Calculated properties

Ca6AgGa5 [Cmmm], (010) surface, 15.3 Å film; HSE06 (remark: doubtful: it includes the strain energy of another functional's geometry); surface energy 0.69 J/m²
tetragonal Sr$_4$ZnIn$_3$(110) slab [#123], slab thickness = 8.3 Å; LDA (remark: doubtful: it includes the strain energy of another functional's geometry); surface energy 0.76 J/m²
tetragonal ScZrP$_2$(110) slab [#123], slab thickness = 7.9 Å; PBEsol; surface energy 0.87 J/m²
tetragonal ordered GaP$_{0.75}$Sb$_{0.25}$(100) slab [#121], slab thickness = 8.4 Å; HSE06 (remark: doubtful: it includes the strain energy of another functional's geometry); surface energy 1.09 J/m²
TaNb5W2 [I4/mmm], (100) surface, 11.4 Å film; HSE06 (remark: doubtful: it includes the strain energy of another functional's geometry); surface energy 2.62 J/m²
orthorhombic WMoIrAg(001) slab [#51], slab thickness = 9.8 Å; PET-OMat-S (machine-learned potential); surface energy 2.57 J/m²
monoclinic La$_2$PdNiCu(010) slab [#11], slab thickness = 4.1 Å; PBEsol; surface energy 1.11 J/m²
monoclinic K$_2$BaCd$_2$Te$_4$(010) slab [#12], slab thickness = 6.9 Å; PBEsol; surface energy 0.44 J/m²